RbGa3S5 (space group I212121) by PBE → theoretical density 3.44 g/cc, formation energy ΔEcp relative to the most competing phases 34 meV atom⁻¹, cohesive energy of the solid 3.50 eV/atom
HfMnF6 (space group Fm-3m, #225) by r²SCAN+U → theoretical density 4.15 g/cc, formation energy ΔEcp relative to the most competing phases 0 meV atom⁻¹ [expt.: density = 4.25 g/cm³ (X-ray density, X-ray powder diffraction)]
Ga2BO3F3 (space group R32, #155) by r2SCAN → theoretical density 4.97 g/cc, cohesive energy of the solid 5.15 eV/atom
GaSrLi8 (space group Fm-3m, #225) by r2SCAN → theoretical density 1.38 g/cc, cohesive energy of the solid 1.71 eV/atom
TiRbSe2 (space group C2/c, #15) by r2SCAN → theoretical density 3.66 g/cc, cohesive energy of the solid 4.06 eV/atom
FeW2B2 (space group Immm, #71) by r2SCAN → theoretical density 14.30 g/cc, formation energy ΔEcp relative to the most competing phases 16 meV atom⁻¹, cohesive energy of the solid 6.96 eV/atom, DOS at the Fermi level 0.41 per eV per atom
double perovskite FeCoLa2O6 (space group P21/c, #14) by r2SCAN → theoretical density 6.88 g/cc, cohesive energy of the solid 6.07 eV/atom
SnGeO2 (space group Pmma) by r²SCAN+rVV10 → theoretical density 6.01 g/cc, formation energy ΔEcp relative to the most competing phases 188 meV atom⁻¹, cohesive energy of the solid 4.58 eV/atom